| crystal | space group | system | method | remark | result |
|---|---|---|---|---|---|
| a-InGaZnO4 model prepared by cooling at 3 K/ps | - | O atom (bonded to 1 In, 2 Ga and 1 Zn; to 2 Ga and 1 Zn without the defect; 3.83 Å from the defect) at an O vacancy with one H 2.1 Å away (charge -1; as H on metal; the missing O was bonded to 2 In, 1 Ga and 1 Zn; the metals nearest to the vacant site are In at 1.3 Å, In at 2.1 Å, Ga at 2.3 Å, Zn at 2.7 Å and Ga at 3.4 Å) | LAK on r²SCAN geometries | such values missed their lab check; a learned potential made the glass; metals trap two of the electrons, and in HSE06 such forms are almost never as stable as charge +1 | ¹⁷O quadrupole coupling constant (C_Q) -3.81 MHz |
| layer of F atoms adsorbed on stepped Mo(321) | - | 10.8 F/nm² | rev-vdW-DF2 | this method missed its lab check on pure metals | average F adsorption energy referenced to gaseous HF less half a H2 molecule, negative if exothermic -1.60 eV |
| SiHMe3 adsorbed on bare bixbyite Y2O3(111) | - | 0.52 intact molecules per nm² | r²SCAN+rVV10 | not checked against measurements; at best metastable, as a reacted form is lower in r2SCAN+rVV10 | Ead (negative values indicate attraction to the surface) -0.91 eV |
| S-vacancy–2H complex near the interface of an amorphous HfO2 overlayer on monolayer MoS2 | - | defect depth 1.5 Å from interface 1, host monolayer MoS2 | HISS | one site in one model; the passivant doesn't stay bonded at the defect; its depth differs with its charge; not checked against measurements | binding energy (positive if bound) relative to 2 free H atoms (Fermi level at the VBM of monolayer MoS2) 9.39 eV |
| hexagonal Ti2AlN | P63/mmc, No. 194 | rhodium interstitial | r²SCAN | not checked against measurements | heat of solution of Rh from bulk rhodium 0.70 eV |
| initially clean rutile SnO2(110) with 3.1 adsorbed HF molecules per nm² | - | 1.29 nm² surface cell | r²SCAN+rVV10 | sensitive to the slab's thickness | q_O from Bader analysis before modification, averaged over surface O that will bond to 1 added H -1.22 e; q_O from Bader analysis, averaged over surface O with 1 bonded added H, after modification -1.26 e; mean O–Sn back-bond length before modification, for back bonds that stay intact, surface O bonded to 1 of the added H 1.978 Å; mean d(O–Sn) of intact back bonds, post-modification, surface O with 1 added H 2.104 Å |
| dimerized Ge(100)-(2×1) with one terminal Ge-H bond per dimer atom | - | etch step (*Ge)Ge(OH)3 + H2O(g) → *GeH + Ge(OH)4(g) (H2O breaking the last Ge-Ge back bond; once the site has reacted with 2 H2O), 1.28 nm² surface cell | r²SCAN+rVV10 | may include the relief of strain in an etched pit | change in outward dipole moment per cell after the reaction step and removal of any gaseous product, relative to the surface before the step -0.03 e Å |
| fluorinated bixbyite In2O3(111), with 3.4 F per nm² | - | ligand transfer F* + HCOOH → HCOO* + HF, which hands HCOO to a top In atom (originally bonded to 3 O and 3 F), 1.78 nm² cell | RPBE//r²SCAN+rVV10 | not checked against measurements; the ligand ends on another atom | ΔE_rxn (separated reactants → separated products) -0.03 eV |